First-principles data

compound & symmetry & case & functional & remark & result \\
\hline
monoclinic Bi$_{3}$AsS$_{3}$ & P2$_{1}$/m, monoclinic & electron transport & HSE06 + spin-orbit coupling & - & thermoelectric power (TEP) at 600 K with doping of 1e+18 per cubic centimetre 16 μV K⁻¹; thermoelectric power (TEP) at 600 K with doping of 1e+19 per cubic centimetre -66 μV K⁻¹; thermoelectric power (TEP) at 600 K with doping of 1e+20 per cubic centimetre -102 μV K⁻¹ \\
cubic Ba$_{2}$MgMoO$_{6}$ & Fm$\bar{3}$m, cubic & electron transport & HSE06 + spin-orbit coupling & - & thermoelectric power (TEP) at 600 K with doping of 1e+18 per cubic centimetre -712 μV K⁻¹; thermoelectric power (TEP) at 600 K with doping of 1e+19 per cubic centimetre -514 μV K⁻¹; thermoelectric power (TEP) at 600 K with doping of 1e+20 per cubic centimetre -318 μV K⁻¹; thermoelectric power (TEP) at 600 K with doping of 1e+21 per cubic centimetre -139 μV K⁻¹ \\
triclinic Mg$_{2}$V$_{2}$O$_{7}$ & P$\bar{1}$, triclinic & electron transport & r2SCAN + spin-orbit coupling & The electrons are so heavy that they may hop rather than move in bands, which the calculation assumes & thermoelectric power (TEP) at 600 K with doping of 1e+18 per cubic centimetre -797 μV K⁻¹; thermoelectric power (TEP) at 600 K with doping of 1e+19 per cubic centimetre -598 μV K⁻¹; thermoelectric power (TEP) at 600 K with doping of 1e+20 per cubic centimetre -400 μV K⁻¹; thermoelectric power (TEP) at 600 K with doping of 1e+21 per cubic centimetre -203 μV K⁻¹ \\
monoclinic AgInW$_{2}$O$_{8}$ & P2/c, monoclinic & hole-type charge carriers & HSE06 + spin-orbit coupling & The holes are so heavy that they may hop rather than move in bands, which the calculation assumes & thermoelectric power (TEP) at 600 K with doping of 1e+18 per cubic centimetre 822 μV K⁻¹; thermoelectric power (TEP) at 600 K with doping of 1e+19 per cubic centimetre 624 μV K⁻¹; thermoelectric power (TEP) at 600 K with doping of 1e+20 per cubic centimetre 426 μV K⁻¹; thermoelectric power (TEP) at 600 K with doping of 1e+21 per cubic centimetre 228 μV K⁻¹ \\